Simulation summary

crystal  system  theory  remark  result
LaLuO₃ crystallized in a perovskite lattice  (110) film at -2% biaxial strain, space group Pnma, pseudocubic axes a ≤ b  LDA  not checked against measurements  cell length a 4.119 angstrom; b lattice parameter 4.119 angstrom; lattice constant c 4.022 angstrom; volume per formula unit 68.16 Å3; average inter-octahedral bond angle at the shared anions 142.4 degrees; maximum lattice angle deviation from 90° 2.6 degrees
Sr-Ge codoped zincblende AlN with 8.33% and 8.33% of the cations replaced, respectively  stress-free, one quasi-random Al40Sr4Ge4N48 cell  LDA  not checked against measurements  a-axis lattice parameter 4.436 angstrom
rock-salt Zn₀.₆₇Mg₀.₃₃O doped with 16.7 at.% Sr (cation basis)  stress-free, one quasi-random Zn24Mg16Sr8O48 cell  r²SCAN+rVV10  not checked against measurements  a-axis lattice parameter 4.439 angstrom
polar Pca2₁ Hf₀.₅Zr₀.₅O₂ with cation-site Al and anion-site F fractions of 6.25% and 3.12% respectively  stress-free, one quasi-random Hf15Zr15Al2O62F2 cell  PBEsol  not checked against measurements  a-axis lattice parameter 5.252 angstrom; unit-cell parameter b 5.012 angstrom; c 5.051 angstrom
16-formula-unit rock-salt MgO supercell with 2 B_Mg and 1 V_Mg  lowest arrangement found, stress-free, space group Fmm2, pseudocubic axes a ≤ b ≤ c  r²SCAN+rVV10  not checked against measurements  cell length a 4.115 angstrom; b lattice parameter 4.115 angstrom; lattice constant c 4.324 angstrom; volume per formula unit 18.30 Å3; maximum lattice angle deviation from 90° 1.7 degrees
Y-doped rock-salt MgO with 2 Mg vacancies (4 Y for Mg in 16 formula units)  lowest arrangement found, stress-free, space group C2, pseudocubic axes a ≤ b ≤ c  PBEsol  not checked against measurements  cell length a 4.295 angstrom; b lattice parameter 4.467 angstrom; lattice constant c 4.467 angstrom; volume per formula unit 21.42 Å3; maximum lattice angle deviation from 90° 1.2 degrees
layered hexagonal (held flat) Al0.67Sc0.33N with C on 4.17% of the anion sites and O on 4.17% of the anion sites  stress-free, one quasi-random Al32Sc16C2N44O2 cell  r²SCAN+rVV10  not checked against measurements  a-axis lattice parameter 3.423 angstrom; c 4.326 angstrom
zinc blende ZnO with Co on 16.7% of the cation sites  stress-free, one quasi-random Zn40Co8O48 cell  r²SCAN  not checked against measurements; an electronic state is unsure  a-axis lattice parameter 4.552 angstrom
rutile-type TiO₂ with 2 Ga and 1 Mo substituted on the Ti sublattice per 16-formula-unit cell  lowest arrangement found, stress-free, space group Cm, the ideal rutile cell's axes a ≤ b  r²SCAN+rVV10  not checked against measurements  cell length a 4.591 angstrom; b lattice parameter 4.591 angstrom; lattice constant c 2.951 angstrom; volume per formula unit 31.11 Å3; maximum lattice angle deviation from 90° 0.3 degrees
rock salt AlN with As on 8.33% of the anion sites  stress-free, Al48N44As4 cell  LDA  not checked against measurements  a-axis lattice parameter 4.178 angstrom
anatase cell of 16 TiO₂ units with lutetium replacing 1 of the titanium atoms and 1 H in the interstices  lowest arrangement found, stress-free, space group Pm, the ideal anatase cell's axes a ≤ b  PBEsol  not checked against measurements  cell length a 3.789 angstrom; b lattice parameter 3.790 angstrom; lattice constant c 9.684 angstrom; volume per formula unit 34.77 Å3; maximum lattice angle deviation from 90° 0.3 degrees
rock salt AlN with Ca on 12.5% of the cation sites and compensating vacancies on 4.17% of the N sites  stress-free, one quasi-random Al42Ca6N46 cell  PBEsol  not checked against measurements  a-axis lattice parameter 4.172 angstrom